Computed values

Task: estimate the GGA-PBEsol result for tetragonal Mn₃Al₂Nb (space group P4/mmm) (at the lattice parameters of HfAl₂Mn₃) (remark: doubtful: it relaxed to a cell whose proportions differ from the given one's by over 8%).
Answer: density of states N(E) averaged over approximately E_F ± 0.2 eV 0.897 states/eV per atom, spin polarisation in the vicinity of the Fermi level -73.25 % and largest single-site spin moment (m_max) 2.196 μB

Task: estimate the GGA-PBEsol result for Pd2B (space group C2/m) (on the lattice of Ni2B).
Answer: density of states N(E) averaged over approximately E_F ± 0.2 eV 0.231 states/eV per atom

Task: estimate the PBEsol+SOC result for trigonal TiWSi₃C₅ (space group P3m1) (under uniaxial strain of -0.8% in the [112̄0] direction) (remark: doubtful: the cells may differ in a second way, such as a distortion that only some of them made, so their differences needn't come from the stated change).
Answer: density of states N(E) averaged over approximately E_F ± 0.2 eV 0.266 states/eV per atom

Q: What does r²SCAN give for CoPt3 (space group Pm-3m) (+3.6% shear strain between [110] and [001]) (remark: doubtful)?
A: The density of states N(E) averaged over approximately E_F ± 0.2 eV is 0.791 states/eV per atom, the average band velocity magnitude at E_F is 4.155 10⁵ m/s and the spin polarisation in the vicinity of the Fermi level is -14.14 %.

Task: estimate the r²SCAN result for tetragonal Ni₂YCa (space group P4/mmm).
Answer: density of states N(E) averaged over approximately E_F ± 0.2 eV 0.555 states/eV per atom and average band velocity magnitude at E_F 5.010 10⁵ m/s

Task: estimate the r²SCAN result for tetragonal Cu₄FeS₄ (space group I4̄2m) (at 3 GPa).
Answer: density of states N(E) averaged over approximately E_F ± 0.2 eV 0.304 states/eV per atom, spin polarisation in the vicinity of the Fermi level 94.35 % and largest single-site spin moment (m_max) 3.230 μB

Task: estimate the HSEsol+SOC result for hexagonal GaIrSc (space group P6̄m2).
Answer: density of states N(E) averaged over approximately E_F ± 0.2 eV 0.369 states/eV per atom and average band velocity magnitude at E_F 6.332 10⁵ m/s

Task: estimate the LDA result for tetragonal Sn₂W (space group I4/mcm).
Answer: density of states N(E) averaged over approximately E_F ± 0.2 eV 0.451 states/eV per atom

Q: What does r2SCAN+SOC give for Pt3Al (space group Pm-3m) (+1.6% biaxial strain in the (110) plane, other dimensions held)?
A: The density of states N(E) averaged over approximately E_F ± 0.2 eV is 0.642 states/eV per atom, the average band velocity magnitude at E_F is 3.538 10⁵ m/s, the E_strained − E_unstrained is 12.62 meV atom⁻¹ and the average in-plane normal stress (+ tensile, − compressive) is 8.235 GPa.

Q: What does GGA-PBEsol give for Fe2Co3Mn (space group P4mm) (remark: doubtful)?
A: The density of states N(E) averaged over approximately E_F ± 0.2 eV is 1.314 states/eV per atom, the spin polarisation in the vicinity of the Fermi level is -1.74 % and the largest single-site spin moment (m_max) is 1.857 μB.

Task: estimate the GGA-PBEsol result for orthorhombic W₅Ta (space group Cmmm) (at 6 GPa).
Answer: density of states N(E) averaged over approximately E_F ± 0.2 eV 0.377 states/eV per atom

Task: estimate the r²SCAN result for tetragonal Ag₄Ti₃ (space group I4/mmm).
Answer: density of states N(E) averaged over approximately E_F ± 0.2 eV 0.461 states/eV per atom, spin polarisation in the vicinity of the Fermi level -0.68 % and largest single-site spin moment (m_max) 0.769 μB

Task: estimate the optB88-vdW result for V5Pt (space group Cmmm).
Answer: density of states N(E) averaged over approximately E_F ± 0.2 eV 0.775 states/eV per atom

Q: What does rMS-RPBEl give for hexagonal MoAs (space group P6̄m2) (under uniaxial strain of -3% in the [0001] direction)?
A: The density of states N(E) averaged over approximately E_F ± 0.2 eV is 0.480 states/eV per atom, the average band velocity magnitude at E_F is 5.178 10⁵ m/s, the Drude plasma energy ħω_p averaged over directions is 4.926 eV, the free-carrier plasma energy in the ab plane is 4.736 eV, the ω_p ∥ c is 5.286 eV and the product of resistivity and electron mean free path, averaged over directions is 12.19 10⁻¹⁶ Ω m².

Task: estimate the LAK result for cubic In₄Pt (space group Pm3̄m).
Answer: density of states N(E) averaged over approximately E_F ± 0.2 eV 0.514 states/eV per atom

Task: estimate the PBEsol+SOC result for HfTiAg2 (space group P4mm).
Answer: density of states N(E) averaged over approximately E_F ± 0.2 eV 0.583 states/eV per atom and average band velocity magnitude at E_F 4.089 10⁵ m/s

Task: estimate the GGA-PBEsol result for TiCu2Al (space group Fm-3m) (-1.5% uniaxial strain along [110]).
Answer: density of states N(E) averaged over approximately E_F ± 0.2 eV 0.420 states/eV per atom, average band velocity magnitude at E_F 4.965 10⁵ m/s, E_strained − E_unstrained 1.243 meV atom⁻¹ and stress along the uniaxial loading direction (positive for tension) -2.256 GPa

Task: estimate the M11-L result for tetragonal BSi₂Bi (space group I4̄2d).
Answer: density of states N(E) averaged over approximately E_F ± 0.2 eV 0.064 states/eV per atom

Task: estimate the r²SCAN result for YScPt (space group P4/nmm).
Answer: density of states N(E) averaged over approximately E_F ± 0.2 eV 1.655 states/eV per atom, Drude plasma energy ħω_p averaged over directions 2.968 eV, free-carrier plasma energy in the ab plane 2.881 eV, ω_p ∥ c 3.134 eV, product of resistivity and electron mean free path, averaged over directions 13.56 10⁻¹⁶ Ω m² and basal-plane ρλ 14.71 10⁻¹⁶ Ω m²

Task: estimate the rSCAN result for cubic PdSi (space group P2₁3) (at the lattice parameters of PdGa).
Answer: density of states N(E) averaged over approximately E_F ± 0.2 eV 0.330 states/eV per atom

Task: estimate the GGA-PBEsol result for orthorhombic Al₇Cu (space group Fmmm).
Answer: density of states N(E) averaged over approximately E_F ± 0.2 eV 0.348 states/eV per atom

Q: What does LDA give for orthorhombic GaW (space group Cmcm)?
A: The density of states N(E) averaged over approximately E_F ± 0.2 eV is 0.660 states/eV per atom and the average band velocity magnitude at E_F is 4.345 10⁵ m/s.

Q: What does GGA-PBEsol give for hexagonal PtSrAs (space group P6̄m2)?
A: The density of states N(E) averaged over approximately E_F ± 0.2 eV is 0.491 states/eV per atom, the average band velocity magnitude at E_F is 5.856 10⁵ m/s, the Drude plasma energy ħω_p averaged over directions is 4.779 eV, the free-carrier plasma energy in the ab plane is 5.630 eV, the ω_p ∥ c is 2.265 eV and the product of resistivity and electron mean free path, averaged over directions is 14.89 10⁻¹⁶ Ω m².

Task: estimate the HSE result for tetragonal Ga₂Co₂LaB (space group P4/mmm) (sheared by +1.12% between the [100] and [001] axes).
Answer: density of states N(E) averaged over approximately E_F ± 0.2 eV 0.269 states/eV per atom, spin polarisation in the vicinity of the Fermi level 61.95 %, largest single-site spin moment (m_max) 1.397 μB, E_strained − E_unstrained 0.506 meV atom⁻¹ and stress in shear 0.945 GPa

Q: What does vdW-DF-cx give for tetragonal ZnV₂Zr₃ (space group P4/mmm) (at the lattice parameters of Zr₃Ti₂Zn)?
A: The density of states N(E) averaged over approximately E_F ± 0.2 eV is 1.528 states/eV per atom.

Task: estimate the optB86b-vdW result for tetragonal Ru₄VSc₃ (space group P4/mmm).
Answer: density of states N(E) averaged over approximately E_F ± 0.2 eV 0.501 states/eV per atom

Q: What does SCAN give for orthorhombic Ir₃Mg (space group Imm2) (at 3 GPa)?
A: The density of states N(E) averaged over approximately E_F ± 0.2 eV is 0.398 states/eV per atom and the average band velocity magnitude at E_F is 6.109 10⁵ m/s.

Task: estimate the r2SCAN+D3(BJ)-ATM+SOC result for hexagonal InZnTi₄O₂ (space group P6̄m2) (ε_biax = +1.2% in the (101̄0) plane).
Answer: density of states N(E) averaged over approximately E_F ± 0.2 eV 0.680 states/eV per atom, E_strained − E_unstrained 3.412 meV atom⁻¹ and average in-plane normal stress (+ tensile, − compressive) 3.322 GPa

Task: estimate the GGA-PBEsol result for orthorhombic PtCsH₂ (space group Cmcm) (at the lattice parameters of FrPtH₂) (remark: doubtful: the k-mesh, or the interpolation on it, may be too coarse).
Answer: density of states N(E) averaged over approximately E_F ± 0.2 eV 0.160 states/eV per atom

Task: estimate the optB88-vdW result for hexagonal ZnIrLa (space group P6̄m2).
Answer: density of states N(E) averaged over approximately E_F ± 0.2 eV 0.515 states/eV per atom

Q: What does HISS give for Lu2N (space group R-3m) (on the lattice of Y2N)?
A: The density of states N(E) averaged over approximately E_F ± 0.2 eV is 0.690 states/eV per atom.

Task: estimate the r²SCAN result for tetragonal Al₂PtNi (space group P4/mmm) (under uniaxial strain of -0.8% in the [001] direction).
Answer: density of states N(E) averaged over approximately E_F ± 0.2 eV 0.396 states/eV per atom, average band velocity magnitude at E_F 6.915 10⁵ m/s, E_strained − E_unstrained 0.282 meV atom⁻¹ and stress along the uniaxial loading direction (positive for tension) -0.682 GPa